DFT results

Compound & Symmetry & Method & Result \\
\hline
In1 Rh4 Sn3 Sr2 & P-4m2, no. 115 & DFT-r2SCAN & average Bader volume of Sr 18.9 Å³; average Bader volume of Rh 23.9 Å³; average Bader volume of In 20.6 Å³; average Bader volume of Sn 22.6 Å³ \\
Ba2 O6 Po1 Sr1 & R-3, no. 148 & DFT-r2SCAN & average Bader volume of Ba 24.6 Å³; average Bader volume of Sr 15.6 Å³; average Bader volume of Po 11.5 Å³; average Bader volume of O 15.4 Å³ \\
TbH3 & Fm-3m & DFT-r2SCAN & average Bader volume of Tb 14.7 Å³; average Bader volume of H 6.7 Å³ \\
O4 Rb2 Re1 & C2/m, no. 12 & DFT-r2SCAN & average Bader volume of Rb 26.1 Å³; average Bader volume of Re 14.9 Å³; average Bader volume of O 18.7 Å³ \\
Cu1 In1 S3 Ti1 & P21/m, no. 11 & DFT-r2SCAN & average Bader volume of Cu 11.8 Å³; average Bader volume of In 26.5 Å³; average Bader volume of Ti 9.1 Å³; average Bader volume of S 24.6 Å³ \\
Ag1 Au6 In1 & Amm2, no. 38 & DFT-r2SCAN & average Bader volume of Ag 15.7 Å³; average Bader volume of Au 18.7 Å³; average Bader volume of In 15.4 Å³ \\
ErOs2Si2 & I4/mmm & DFT-r2SCAN & average Bader volume of Er 14.9 Å³; average Bader volume of Os 21.7 Å³; average Bader volume of Si 12.0 Å³ \\
C6H4AgN5 & P-1, no. 2 & r2SCAN+rVV10 & average Bader volume of Ag 22.0 Å³; average Bader volume of C 9.2 Å³; average Bader volume of N 12.5 Å³; average Bader volume of H 6.3 Å³ \\